{"compound": "gas-phase oxygen transfer Rh(C2H4)2(acac) + N2O → RhO(C2H4)2(acac) + N2", "system": "acac: acetylacetonate", "method": "ωB97X-D3(BJ)", "q_Hirshfeld(Rh) in the first reactant [e]": 0.36, "separation between the N and O atoms of the second reactant's reacting bond [angstrom]": 1.18, "N–O Mayer bond order in the second reactant (reacting bond)": 1.74, "q(N) (Hirshfeld, reacting atom of reactant 2) [e]": 0.22}
{"compound": "gas-phase oxidative addition Rh(C2H4)(acac) + N2H4 → Rh(C2H4)(acac)(NH2)2", "system": "acac: acetylacetonate", "method": "ωB97X-D3(BJ)", "q_Hirshfeld(Rh) in the first reactant [e]": 0.33, "length of the reacting N–N bond in the second reactant [angstrom]": 1.42, "bond order (Mayer) of the second reactant's N-N bond involved in the reaction": 1.08, "q(N) (Hirshfeld, reacting atom of reactant 2) [e]": -0.23}